Simulation summary

monoclinic PdIBr (Pc, No. 7)
functional: r²SCAN+rVV10
density: 6.02 g cm⁻³
E<sub>hull</sub> (compound itself excluded from the hull): 31 meV/atom
energy of cohesion: 2.77 eV atom⁻¹

tetragonal ThLa<sub>3</sub> (P4/nmm, No. 129)
functional: DFT (r2SCAN)
density: 7.54 g cm⁻³
energy of cohesion: 4.43 eV atom⁻¹

rhombohedral SrNa<sub>4</sub>Sb<sub>2</sub> (R-3m, No. 166)
functional: r²SCAN+rVV10
density: 3.41 g cm⁻³
E<sub>hull</sub> (compound itself excluded from the hull): 29 meV/atom
energy of cohesion: 2.46 eV atom⁻¹

rhombohedral Au<sub>3</sub>K<sub>3</sub>P<sub>2</sub> (R-3m, No. 166)
functional: r²SCAN+rVV10
density: 6.16 g cm⁻³
E<sub>hull</sub> (compound itself excluded from the hull): -42 meV/atom
energy of cohesion: 3.20 eV atom⁻¹

monoclinic CrCoLi<sub>6</sub>O<sub>4</sub>F<sub>4</sub> (P2/m, No. 10)
functional: r²SCAN+U
density: 3.71 g cm⁻³
E<sub>hull</sub> (compound itself excluded from the hull): 6 meV/atom

monoclinic Na<sub>2</sub>TiSi<sub>2</sub>O<sub>7</sub>·2H<sub>2</sub>O (C2, No. 5)
functional: DFT (r2SCAN)
density: 2.65 g cm⁻³
E<sub>hull</sub> (compound itself excluded from the hull): 17 meV/atom
energy of cohesion: 5.11 eV atom⁻¹

parkerite-type Bi<sub>2</sub>Ni<sub>3</sub>Se<sub>2</sub>
functional: DFT (r2SCAN)
density: 9.15 g cm⁻³
E<sub>hull</sub> (compound itself excluded from the hull): -23 meV/atom
energy of cohesion: 3.60 eV atom⁻¹
density of states at the Fermi level: 0.31 per eV per atom
lab value: density = 9.21 g/cm³ (Bi2Ni3S2 type (parkerite), single crystal, X-ray density, X-ray diffraction)

Ca2MgN (R-3m)
functional: r²SCAN+rVV10
density: 2.07 g cm⁻³
E<sub>hull</sub> (compound itself excluded from the hull): 58 meV/atom
energy of cohesion: 3.42 eV atom⁻¹
density of states at the Fermi level: 0.31 per eV per atom

tetragonal InRuLu<sub>2</sub> (P4/mmm, No. 123)
functional: DFT (r2SCAN)
density: 10.91 g cm⁻³
E<sub>hull</sub> (compound itself excluded from the hull): -54 meV/atom
energy of cohesion: 4.94 eV atom⁻¹
density of states at the Fermi level: 0.32 per eV per atom

beta-GaS (P6<sub>3</sub>/mmc, No. 194)
functional: r²SCAN+D4
density: 3.91 g cm⁻³
E<sub>hull</sub> (compound itself excluded from the hull): -92 meV/atom
lab value: density = 3.75 g/cm³ (hexagonal)

LiLaMgNiIn2 (Cmcm)
functional: DFT (PBE)
density: 5.43 g cm⁻³
E<sub>hull</sub> (compound itself excluded from the hull): 85 meV/atom
energy of cohesion: 3.07 eV atom⁻¹
density of states at the Fermi level: 0.69 per eV per atom

tetragonal Hg<sub>2</sub>CNCl (P4/nmm, No. 129)
functional: r²SCAN+rVV10
density: 5.62 g cm⁻³
energy of cohesion: 2.92 eV atom⁻¹